First-principles data

Silver on the aluminum site in α-Al2O3 (space group R-3c, no. 167) (orientationally averaged, 1×10²⁰ cm⁻³ defects in the -2 charge state, Ag displaced from the lattice site on relaxation, without phonon–carrier scattering) was studied in HSE06 (partly with r²SCAN force constants) + T-matrix and Boltzmann transport (remark: the same calculation in r2SCAN missed its lab check on dopants that give free carriers; the defect's scattering is probably a little low; may not be converged in the phonon mesh), where its lattice thermal conductivity at 300 K with defect scattering from force-constant changes only equals 28.9 W/(m·K). Within HSE06 (partly with r²SCAN force constants) + T-matrix and Boltzmann transport, phosphorus on the silicon site in 4H-SiC (4H structure, k site of the Si sublattice, defect charge +1, 1e20 defects per cm³, phonon-carrier scattering excluded, isotropic average) (remark: the same calculation in r2SCAN missed its lab check on dopants that give free carriers) is found to have a κ_lat at 300 K with the defects modeled as pure mass disorder of 466 W/(m·K). Within PBEsol (partly with r²SCAN force constants) + T-matrix and Boltzmann transport, Nb on C's site in C (space group Fd-3m) (charge +1, Nb relaxed off the site, no free-carrier scattering, 1e20 defects/cm³) (remark: the same calculation in r2SCAN missed its lab check on dopants that give free carriers; from a small supercell, whose images affect the defect strongly) is found to have a κ_lat at 300 K with the defects modeled as pure mass disorder of 561 W/(m·K) and a lattice thermal conductivity at 300 K with defect scattering from force-constant changes only of 757 W/(m·K). Chlorine on the nitrogen site in AlN ([defect] = 1×10²⁰ cm⁻³, q = +2, ignoring scattering from mobile carriers) was studied in PBEsol (partly with r²SCAN force constants) + T-matrix and Boltzmann transport (remark: the same calculation in r2SCAN missed its lab check on dopants that give free carriers; the defect's scattering is probably a little low), where its κ_L (⊥ c, 300 K) equals 153 W/(m·K) and its κ_ph(300 K) along c equals 144 W/(m·K). A fluorine interstitial in GaAs (q = -1, without phonon-carrier scattering) was studied in PBEsol (partly with r²SCAN force constants) + T-matrix and Boltzmann transport (remark: the same calculation in r2SCAN missed its lab check on dopants that give free carriers; the defect's scattering is probably a little low), where its lattice heat conductivity for 1 × 10¹⁷ defects per cubic centimetre at 300 K equals 35.8 W/(m·K), its phonon heat conductivity for 1 × 10¹⁸ defects per cubic centimetre at 300 K equals 35.2 W/(m·K), its κ_ph (T = 300 K, n_def = 1 × 10¹⁹ cm⁻³) equals 31.7 W/(m·K), its lattice thermal conductivity at 300 K for a defect concentration of 1 × 10²⁰ cm⁻³ equals 21.6 W/(m·K) and its lattice part of the thermal conductivity at 300 K with 1 × 10²¹ defects per cm³ equals 9.57 W/(m·K). An iron interstitial in Si (neutral charge state, spin magnetic moment 2 μ_B) was studied in HSE06 (partly with r²SCAN force constants) + T-matrix and Boltzmann transport (remark: the same calculation in r2SCAN missed its lab check; leaves out scattering by the defect's spin or reorientation; from a small supercell, whose images affect the defect strongly), where its lattice heat conductivity for 1 × 10¹⁷ defects per cubic centimetre at 300 K equals 174 W/(m·K), its phonon heat conductivity for 1 × 10¹⁸ defects per cubic centimetre at 300 K equals 171 W/(m·K), its κ_ph (T = 300 K, n_def = 1 × 10¹⁹ cm⁻³) equals 153 W/(m·K), its lattice thermal conductivity at 300 K for a defect concentration of 1 × 10²⁰ cm⁻³ equals 96.7 W/(m·K) and its lattice part of the thermal conductivity at 300 K with 1 × 10²¹ defects per cm³ equals 40.4 W/(m·K). Within r²SCAN + T-matrix and Boltzmann transport, a vacancy on P's site in zinc-blende GaP (space group F-43m) (charge +1, no free-carrier scattering) (remark: this method missed its lab check on dopants that give free carriers; the defect's scattering is probably a little low; rough, as it's largely extrapolated to long waves; a lower structure may have been missed; this charge state may not be the stable one; rough, as an atom is too loosely held to be harmonic) is found to have a lattice part of the thermal conductivity at 300 K with 1 × 10²¹ defects per cm³ of 5.94 W/(m·K). A fluorine interstitial in c-In2O3 ([defect] = 1×10²⁰ cm⁻³, q = -1, ignoring scattering from mobile carriers) was studied in HSE06 (partly with r²SCAN force constants) + T-matrix and Boltzmann transport (remark: the same calculation in r2SCAN missed its lab check on dopants that give free carriers; the defect's scattering is probably a little low), where its κ_lat at 300 K with defect-induced IFC changes alone (defect mass set to zero) equals 12.1 W/(m·K). A carbon interstitial in zincblende BAs (+1 charge state with 1 unpaired e⁻, excluding scattering by free carriers) was studied in HSE06 (partly with r²SCAN force constants) + T-matrix and Boltzmann transport (remark: the same calculation in r2SCAN missed its lab check on dopants that give free carriers; leaves out scattering by the defect's spin or reorientation; from a small supercell, whose images affect the defect strongly), where its lattice heat conductivity for 1 × 10¹⁷ defects per cubic centimetre at 300 K equals 1590 W/(m·K), its phonon heat conductivity for 1 × 10¹⁸ defects per cubic centimetre at 300 K equals 1360 W/(m·K), its κ_ph (T = 300 K, n_def = 1 × 10¹⁹ cm⁻³) equals 626 W/(m·K), its lattice thermal conductivity at 300 K for a defect concentration of 1 × 10²⁰ cm⁻³ equals 164 W/(m·K) and its lattice part of the thermal conductivity at 300 K with 1 × 10²¹ defects per cm³ equals 52.1 W/(m·K). Within HSE06 (partly with r²SCAN force constants) + T-matrix and Boltzmann transport, sodium on the zinc site in ZnInGaO4 (space group R3m, no. 160) (ordered host, defect charge -1, carrier scattering of phonons omitted, direction-averaged) (remark: the same calculation in r2SCAN missed its lab check on dopants that give free carriers; the defect's scattering is probably a little low; the change in the bonds probably reaches beyond the atoms calculated; the real, disordered material conducts heat much less well) is found to have a lattice heat conductivity for 1 × 10¹⁷ defects per cubic centimetre at 300 K of 25.4 W/(m·K), a phonon heat conductivity for 1 × 10¹⁸ defects per cubic centimetre at 300 K of 25.4 W/(m·K), a κ_ph (T = 300 K, n_def = 1 × 10¹⁹ cm⁻³) of 25.2 W/(m·K), a lattice thermal conductivity at 300 K for a defect concentration of 1 × 10²⁰ cm⁻³ of 23.4 W/(m·K) and a lattice part of the thermal conductivity at 300 K with 1 × 10²¹ defects per cm³ of 16.1 W/(m·K). A phosphorus interstitial in zincblende GeSi (ordered approximant, net defect charge +1 e, e-ph scattering omitted) was studied in PBEsol (partly with r²SCAN force constants) + T-matrix and Boltzmann transport (remark: the same calculation in r2SCAN missed its lab check on dopants that give free carriers; from a small supercell, whose images affect the defect strongly; the real, disordered material conducts heat much less well; the force constants are rough), where its lattice heat conductivity for 1 × 10¹⁷ defects per cubic centimetre at 300 K equals 108 W/(m·K), its phonon heat conductivity for 1 × 10¹⁸ defects per cubic centimetre at 300 K equals 104 W/(m·K), its κ_ph (T = 300 K, n_def = 1 × 10¹⁹ cm⁻³) equals 85.2 W/(m·K), its lattice thermal conductivity at 300 K for a defect concentration of 1 × 10²⁰ cm⁻³ equals 49.0 W/(m·K) and its lattice part of the thermal conductivity at 300 K with 1 × 10²¹ defects per cm³ equals 23.7 W/(m·K). Zinc on the gallium site in GaN (defects of charge -1 at 1×10²⁰ cm⁻³, no scattering by free electrons or holes, mean over crystal directions) was studied in r²SCAN + T-matrix and Boltzmann transport (remark: this method missed its lab check on dopants that give free carriers; the defect's scattering is probably a little low), where its lattice thermal conductivity (T = 300 K, boundary mean free path Λ_b = 20 nm) equals 18.9 W/(m·K), its lattice thermal conductivity (T = 300 K, boundary mean free path Λ_b = 100 nm) equals 48.9 W/(m·K) and its lattice thermal conductivity (T = 300 K, boundary mean free path Λ_b = 1000 nm) equals 109 W/(m·K). Phosphorus on the oxygen site in α-Ga2O3 (q = -1, without phonon-carrier scattering, orientational average) was studied in r²SCAN + T-matrix and Boltzmann transport (remark: this method missed its lab check on dopants that give free carriers; the defect's scattering is probably a little low), where its lattice heat conductivity for 1 × 10¹⁷ defects per cubic centimetre at 300 K equals 16.3 W/(m·K), its phonon heat conductivity for 1 × 10¹⁸ defects per cubic centimetre at 300 K equals 16.3 W/(m·K), its κ_ph (T = 300 K, n_def = 1 × 10¹⁹ cm⁻³) equals 15.8 W/(m·K), its lattice thermal conductivity at 300 K for a defect concentration of 1 × 10²⁰ cm⁻³ equals 12.7 W/(m·K) and its lattice part of the thermal conductivity at 300 K with 1 × 10²¹ defects per cm³ equals 6.88 W/(m·K). Within HSE06 (partly with r²SCAN force constants) + T-matrix and Boltzmann transport, carbon on the silicon site in β-Si3N4 (space group P63/m, no. 176) (q = -2, C displaced from the lattice site, without electron-phonon scattering, isotropic average) (remark: the same calculation in r2SCAN missed its lab check on dopants that give free carriers; the defect's scattering is probably a little low; this method makes the pure crystal's conductivity far too high) is found to have a lattice heat conductivity for 1 × 10¹⁷ defects per cubic centimetre at 300 K of 204 W/(m·K), a phonon heat conductivity for 1 × 10¹⁸ defects per cubic centimetre at 300 K of 202 W/(m·K), a κ_ph (T = 300 K, n_def = 1 × 10¹⁹ cm⁻³) of 182 W/(m·K), a lattice thermal conductivity at 300 K for a defect concentration of 1 × 10²⁰ cm⁻³ of 113 W/(m·K) and a lattice part of the thermal conductivity at 300 K with 1 × 10²¹ defects per cm³ of 47.2 W/(m·K). Hafnium on the boron site in BN (space group F-43m, no. 216) ([defect] = 1×10²⁰ cm⁻³, q = +1, ignoring scattering from mobile carriers) was studied in r²SCAN + T-matrix and Boltzmann transport (remark: this method missed its lab check on dopants that give free carriers; the defect's scattering is probably a little low), where its lattice thermal conductivity (T = 300 K, boundary mean free path Λ_b = 20 nm) equals 54.6 W/(m·K), its lattice thermal conductivity (T = 300 K, boundary mean free path Λ_b = 100 nm) equals 127 W/(m·K) and its lattice thermal conductivity (T = 300 K, boundary mean free path Λ_b = 1000 nm) equals 199 W/(m·K). Within HSE06 (partly with r²SCAN force constants) + T-matrix and Boltzmann transport, Sb on Zn's site in wurtzite ZnO (space group P63mc) (charge +1, no free-carrier scattering, averaged over directions) (remark: the same calculation in r2SCAN missed its lab check on dopants that give free carriers; the defect's scattering is probably a little low) is found to have a lattice heat conductivity for 1 × 10¹⁷ defects per cubic centimetre at 300 K of 53.9 W/(m·K), a phonon heat conductivity for 1 × 10¹⁸ defects per cubic centimetre at 300 K of 51.8 W/(m·K), a κ_ph (T = 300 K, n_def = 1 × 10¹⁹ cm⁻³) of 42.1 W/(m·K), a lattice thermal conductivity at 300 K for a defect concentration of 1 × 10²⁰ cm⁻³ of 22.9 W/(m·K) and a lattice part of the thermal conductivity at 300 K with 1 × 10²¹ defects per cm³ of 6.92 W/(m·K). Within PBEsol (partly with r²SCAN force constants) + Boltzmann transport (3- and 4-phonon scattering), zinc-blende InP (space group F-43m) (remark: only informally compared with measurements) is found to have a κ_ph at 300 K for monoisotopic material of 51.7 W/(m·K). Selenium on the arsenic site in AlAs ([defect] = 1×10²⁰ cm⁻³, q = +1, ignoring scattering from mobile carriers) was studied in HSE06 (partly with r²SCAN force constants) + T-matrix and Boltzmann transport (remark: the same calculation in r2SCAN missed its lab check on dopants that give free carriers; the defect's scattering is probably a little low; the change in the bonds probably reaches beyond the atoms calculated), where its lattice thermal conductivity at 300 K with defect scattering from force-constant changes only equals 87.6 W/(m·K). Within HSE06 (partly with r²SCAN force constants) + T-matrix and Boltzmann transport, carbon on the oxygen site in MgO (1×10^20 uncharged defects per cm³, each with 2 unpaired electrons) (remark: the same calculation in r2SCAN missed its lab check; leaves out scattering by the defect's spin or reorientation; the change in the bonds probably reaches beyond the atoms calculated) is found to have a κ_lat at 300 K with the defects modeled as pure mass disorder of 54.6 W/(m·K) and a lattice thermal conductivity at 300 K with defect scattering from force-constant changes only of 46.0 W/(m·K). Al on Ge's site in rutile GeO2 (space group P42/mnm) (charge -1, no free-carrier scattering, 1e20 defects/cm³, averaged over directions) was studied in HSE06 (partly with r²SCAN force constants) + T-matrix and Boltzmann transport (remark: the same calculation in r2SCAN missed its lab check on dopants that give free carriers), where its κ_lat at 300 K with the defects modeled as pure mass disorder equals 49.4 W/(m·K). Within PBEsol (partly with r²SCAN force constants) + T-matrix and Boltzmann transport, a sodium interstitial in Ge (q = +1, without phonon-carrier scattering) (remark: the same calculation in r2SCAN missed its lab check on dopants that give free carriers; the host's gap nearly or wholly closes in this functional) is found to have a lattice heat conductivity for 1 × 10¹⁷ defects per cubic centimetre at 300 K of 49.9 W/(m·K), a phonon heat conductivity for 1 × 10¹⁸ defects per cubic centimetre at 300 K of 49.7 W/(m·K), a κ_ph (T = 300 K, n_def = 1 × 10¹⁹ cm⁻³) of 48.3 W/(m·K), a lattice thermal conductivity at 300 K for a defect concentration of 1 × 10²⁰ cm⁻³ of 39.9 W/(m·K) and a lattice part of the thermal conductivity at 300 K with 1 × 10²¹ defects per cm³ of 24.5 W/(m·K). C on In's site in zinc-blende InAs (space group F-43m) (charge +1, no free-carrier scattering) was studied in PBEsol (partly with r²SCAN force constants) + T-matrix and Boltzmann transport (remark: the same calculation in r2SCAN missed its lab check on dopants that give free carriers; the defect's scattering is probably a little low; from a small supercell, whose images affect the defect strongly; the host's gap nearly or wholly closes in this functional), where its lattice heat conductivity for 1 × 10¹⁷ defects per cubic centimetre at 300 K equals 20.8 W/(m·K), its phonon heat conductivity for 1 × 10¹⁸ defects per cubic centimetre at 300 K equals 20.6 W/(m·K), its κ_ph (T = 300 K, n_def = 1 × 10¹⁹ cm⁻³) equals 18.9 W/(m·K), its lattice thermal conductivity at 300 K for a defect concentration of 1 × 10²⁰ cm⁻³ equals 12.9 W/(m·K) and its lattice part of the thermal conductivity at 300 K with 1 × 10²¹ defects per cm³ equals 6.08 W/(m·K).